DFT results

[r²SCAN+rVV10] OH_Se defect in free-standing single-layer 2H-MoSe₂ (remark: a lower bound, as the guest's own compounds aren't counted; not checked against measurements): formation energy for q = 0, Mo-rich, with μ_O set by O₂ gas and μ_H by H₂ gas = -1.65 eV, formation energy for q = 0, Se-rich, with μ_O set by O₂ gas and μ_H by H₂ gas = -0.62 eV
[optB88-vdW//rev-vdW-DF2] H₂(a) + Br(a) → HBr(a) + H(a) on W(110) (remark: not checked against measurements): ΔE_rxn (species adsorbed separately) = 1.45 eV